PBE+D3(BJ) gives TiMoSe2S2 (space group P-6m2) a volume of 19.0 Å³ per atom.
PET-OMat-S (machine-learned potential) predicts that CoCu3 (space group R-3m) has a formation energy of 0.07 eV per atom.
DFT (r2SCAN) gives CsCl-type AgZn a density of states within about 0.2 eV of the Fermi level of 0.235 states/eV per atom and a mean Fermi velocity of 14.68 10⁵ m/s.
DFT-PBEsol gives Cu4GaTaO8 (space group I-4m2) a density of states within about 0.4 eV of the Fermi level of 0.245 states/eV per atom, a spin polarisation near the Fermi level of -14.48 % and a largest spin moment on one atom of 0.574 μB.